With r2SCAN meta-GGA, we obtain for the (11$\bar{2}$0) surface plane of rhombohedral ordered Mg$_{0.4}$Hg$_{0.2}$Zn$_{0.4}$Se (R3m) (4.1 Å thin film) an E$_{surf}$ of 0.31 J/m². Calculations on the (010) surface of SrLaAgSTe2 (Cmcm) (7.2 Å film) with WC (remark: doubtful: it includes the strain energy of another functional's geometry) yield an E$_{surf}$ of 0.55 J/m². Calculations on the (110) surface plane of orthorhombic neptunium diantimonide (Cmce) (8.6 Å thin film) with SOGGA (remark: doubtful: it includes the strain energy of another functional's geometry) yield an E$_{surf}$ of 0.88 J/m². With BEEF-vdW, we obtain for the (010) surface plane of orthorhombic Mo$_3$Ti (Immm) (6.6 Å thin film) (remark: doubtful: it includes the strain energy of another functional's geometry) an E$_{surf}$ of 2.81 J/m². Calculations on the (100) surface plane of tetragonal GaAu$_2$La$_2$ (P4/mbm) (11.8 Å thin film) with HSE06 hybrid DFT (remark: doubtful: it includes the strain energy of another functional's geometry) yield an E$_{surf}$ of 1.02 J/m². Calculations on the (110) surface plane of tetragonal Zn$_2$Pd$_3$Ti (P4/mmm) (8.1 Å thin film) with HSE06 hybrid DFT (remark: doubtful: it includes the strain energy of another functional's geometry) yield an E$_{surf}$ of 1.56 J/m². With HISS+SOC, we obtain for the (110) surface of La2AgP2O (C2/m) (4.0 Å film) (remark: doubtful: it includes the strain energy of another functional's geometry) an E$_{surf}$ of 0.80 J/m². With HSE06 hybrid DFT, we obtain for the (110) surface of PdAu3Al (C2/m) (11.4 Å film) (remark: doubtful: it includes the strain energy of another functional's geometry) an E$_{surf}$ of 1.16 J/m². Calculations on the (110) surface of AgHS (Ama2) (10.8 Å film) with GGA-PBEsol yield an E$_{surf}$ of 0.15 J/m². With PET-OMat-S (machine-learned potential), we obtain for the (100) surface plane of tetragonal Al$_5$Co$_2$Ta (I4/mmm) (7.8 Å thin film) an E$_{surf}$ of 2.01 J/m². With r2SCAN meta-GGA, we obtain for the (100) surface plane of orthorhombic MgCa$_2$S$_3$ (Immm) (11.6 Å thin film) an E$_{surf}$ of 1.02 J/m². With HSE06 hybrid DFT, we obtain for the (100) surface plane of orthorhombic CoTi (Pnma) (13.0 Å thin film) (remark: doubtful: it includes the strain energy of another functional's geometry) an E$_{surf}$ of 2.47 J/m². With GGA-PBEsol, we obtain for the (110) surface of VW3 (Fm-3m) (6.6 Å film) an E$_{surf}$ of 3.61 J/m². Calculations on the (010) surface plane of orthorhombic lithium ozonide (Imm2) (5.0 Å thin film) with optB88-vdW (remark: doubtful: it includes the strain energy of another functional's geometry) yield an E$_{surf}$ of 0.69 J/m². Calculations on the (11$\bar{2}$0) surface plane of hexagonal Ru$_3$Cr (P$\bar{6}$m2) (6.7 Å thin film) with GGA-PBEsol yield an E$_{surf}$ of 3.39 J/m². With HISS, we obtain for the (110) surface plane of tetragonal Al$_2$GaFe$_3$ (P4/mmm) (8.1 Å thin film) (remark: doubtful: it includes the strain energy of another functional's geometry) an E$_{surf}$ of 0.48 J/m².